First-principles data

Formula & Case & Theory & Remark & Mo 3d5/2 core-level binding energy (CLBE, Fermi-level reference, aligned to one measured peak) [eV] & Binding energy offset of the molybdenum 3d5/2 photoemission peak from the substrate's own peak [eV] \\
\hline
O-covered Mo(110) (0.50 ML, threefold sites, 2×1) & surface Mo atom (bonded to O and 10 Mo, and to C of the adsorbate; 1.1 Å below the adsorbate-free surface's top heavy atom; one of 2 alike) beside reacted HfCp2Me2 (split into C11H13Hf (on O) and CH3 (on Mo)), coverage 0.89 × 10¹⁴ cm⁻² & PBEsol ΔSCF on r2SCAN+rVV10 geometries & its lab check passed, but had no case like this; other products may be lower & 228.09 & 0.19 \\